DFT results

Task: estimate the HSE06 ΔSCF on r2SCAN geometries result for a Ga interstitial defect in diamond cubic silicon [Fd3̄m] (charge +1, atom: Ga with 10 Si at 2.49 to 2.78 Å, part of the defect) (remark: such values missed their lab check, which had only other elements; one k-point can split like atoms by about 0.3 eV).
Answer: Ga 2p core-level shift with respect to Ga_Si in the -1 charge state 1.79 eV

Q: What does r2SCAN on HSE06 geometries give for Au on Si's site in β-Si3N4 [P63/m] (charge +1, spin 1, about C1 symmetry, nucleus: Si with 4 N at 1.69 to 1.77 Å, 3.3 Å from the atom with the most spin) (remark: the isotropic part lacks core polarization)?
A: The ²⁹Si isotropic hyperfine coupling constant is 10.7 MHz and the anisotropic ²⁹Si hyperfine constant b (A∥ = a + 2b) is -0.70 MHz.